Task: estimate the PBE+D3(BJ) result for NbTiS<sub>3</sub>Se in #156.
Answer: volume per atom 19 Å3/atom

Q: What does DFT-PBE give for a nanosheet of NbTiS<sub>4</sub>?
A: The magnetization M is 0.2 μB/atom.

Task: estimate the DFT-PBEsol result for Ba<sub>2</sub>SbTaO<sub>6</sub> in #123.
Answer: density of states within about 0.2 eV of the Fermi energy 0.117 states/eV per atom

Task: estimate the DFT-PBEsol result for moly disilicide in #225.
Answer: formation energy 0.3 eV atom⁻¹
Experimentally, MoSi2 (tetragonal, I4/mmm) has a formation enthalpy of -131.5 kJ/mol.